Al4Au5 [Immm]
functional: r²SCAN
imaginary part of the interband dielectric function at 0.5 eV: 72
imaginary part of the interband dielectric function at 0.75 eV: 53
imaginary part of the interband dielectric function at 1 eV: 49
imaginary part of the interband dielectric function at 1.25 eV: 46
imaginary part of the interband dielectric function at 1.5 eV: 44
imaginary part of the interband dielectric function at 2 eV: 29

Al7AuCa2 [P-4m2]
functional: r²SCAN
imaginary part of the interband dielectric function at 3 eV: 17
imaginary part of the interband dielectric function at 5 eV: 4.8

TiNbMnFe [F-43m]
functional: r²SCAN
imaginary part of the interband dielectric function at 0.5 eV: 28
imaginary part of the interband dielectric function at 0.75 eV: 19
imaginary part of the interband dielectric function at 1 eV: 18
imaginary part of the interband dielectric function at 1.25 eV: 22
imaginary part of the interband dielectric function at 1.5 eV: 29
imaginary part of the interband dielectric function at 2 eV: 38

Sc5RhCu4 [P4/mmm]
functional: r²SCAN
imaginary part of the interband dielectric function at 0.5 eV: 81
imaginary part of the interband dielectric function at 0.75 eV: 26
imaginary part of the interband dielectric function at 1 eV: 13
imaginary part of the interband dielectric function at 1.25 eV: 11
imaginary part of the interband dielectric function at 1.5 eV: 8.9
imaginary part of the interband dielectric function at 2 eV: 7.0

Ni2Ca3Si4 [C2/m]
functional: r²SCAN
imaginary part of the interband dielectric function at 0.5 eV: 33
imaginary part of the interband dielectric function at 0.75 eV: 27
imaginary part of the interband dielectric function at 1 eV: 15
imaginary part of the interband dielectric function at 1.25 eV: 17
imaginary part of the interband dielectric function at 1.5 eV: 12
imaginary part of the interband dielectric function at 2 eV: 11

TaGe [Immm]
functional: r²SCAN
imaginary part of the interband dielectric function at 0.5 eV: 39
imaginary part of the interband dielectric function at 0.75 eV: 35
imaginary part of the interband dielectric function at 1 eV: 30
imaginary part of the interband dielectric function at 1.25 eV: 27
imaginary part of the interband dielectric function at 1.5 eV: 25
imaginary part of the interband dielectric function at 2 eV: 23

La8InAl2 [Immm]
functional: r²SCAN
imaginary part of the interband dielectric function at 0.5 eV: 88
imaginary part of the interband dielectric function at 0.75 eV: 60
imaginary part of the interband dielectric function at 1 eV: 44
imaginary part of the interband dielectric function at 1.25 eV: 41
imaginary part of the interband dielectric function at 1.5 eV: 37
imaginary part of the interband dielectric function at 2 eV: 24

C15 Pt2Y
functional: r²SCAN
imaginary part of the interband dielectric function at 0.5 eV: 48
imaginary part of the interband dielectric function at 0.75 eV: 69
imaginary part of the interband dielectric function at 1 eV: 33
imaginary part of the interband dielectric function at 1.25 eV: 31
imaginary part of the interband dielectric function at 1.5 eV: 18
imaginary part of the interband dielectric function at 2 eV: 37

Ca5Mg2Ga [Pbam]
functional: r²SCAN
imaginary part of the interband dielectric function at 0.5 eV: 99
imaginary part of the interband dielectric function at 0.75 eV: 54
imaginary part of the interband dielectric function at 1 eV: 33
imaginary part of the interband dielectric function at 1.25 eV: 19
imaginary part of the interband dielectric function at 1.5 eV: 12
imaginary part of the interband dielectric function at 2 eV: 7.9

Hf4GeAs3 [P-3m1]
functional: r²SCAN
imaginary part of the interband dielectric function at 0.5 eV: 31
imaginary part of the interband dielectric function at 0.75 eV: 27
imaginary part of the interband dielectric function at 1 eV: 26
imaginary part of the interband dielectric function at 1.25 eV: 31
imaginary part of the interband dielectric function at 1.5 eV: 23
imaginary part of the interband dielectric function at 2 eV: 16

InPtMg3 [C2/m]
functional: r²SCAN
imaginary part of the interband dielectric function at 0.5 eV: 72
imaginary part of the interband dielectric function at 0.75 eV: 50
imaginary part of the interband dielectric function at 1 eV: 40
imaginary part of the interband dielectric function at 1.25 eV: 40
imaginary part of the interband dielectric function at 1.5 eV: 27
imaginary part of the interband dielectric function at 2 eV: 20

SnPd9Hf2 [P4/mmm]
functional: r²SCAN
imaginary part of the interband dielectric function at 0.5 eV: 9.3
imaginary part of the interband dielectric function at 0.75 eV: 15
imaginary part of the interband dielectric function at 1 eV: 35
imaginary part of the interband dielectric function at 1.25 eV: 29
imaginary part of the interband dielectric function at 1.5 eV: 35
imaginary part of the interband dielectric function at 2 eV: 31

IrRhZr4 [I422]
functional: r²SCAN
imaginary part of the interband dielectric function at 0.5 eV: 87
imaginary part of the interband dielectric function at 0.75 eV: 69
imaginary part of the interband dielectric function at 1 eV: 41
imaginary part of the interband dielectric function at 1.25 eV: 37
imaginary part of the interband dielectric function at 1.5 eV: 26
imaginary part of the interband dielectric function at 2 eV: 25

TaVB4 [P6/mmm]
functional: r²SCAN
imaginary part of the interband dielectric function at 3 eV: 9.4
imaginary part of the interband dielectric function at 5 eV: 9.1

PdAgS4 [P2/c]
functional: r²SCAN
imaginary part of the interband dielectric function at 0.5 eV: 18
imaginary part of the interband dielectric function at 0.75 eV: 6.5
imaginary part of the interband dielectric function at 1 eV: 3.4
imaginary part of the interband dielectric function at 1.25 eV: 3.6
imaginary part of the interband dielectric function at 1.5 eV: 7.0
imaginary part of the interband dielectric function at 2 eV: 8.3

Ga4AgCu3Y2 [P-4m2]
functional: r²SCAN
imaginary part of the interband dielectric function at 3 eV: 8.1
imaginary part of the interband dielectric function at 5 eV: 8.0